First-principles data

* Co₃Cu [P6̄m2, no. 187], -0.8% biaxial strain parallel to (0001): PBEsol lattice parameter along the a axis 2.441 Å, cell parameter along the c axis 8.120 Å, crystal density 9.521 g/cc, mean nearest-neighbour (NN) spacing 2.422 Å, shortest Cu–X distance (X in the first shell) 2.441 Å, longest Cu bond length in the first coordination shell 2.528 Å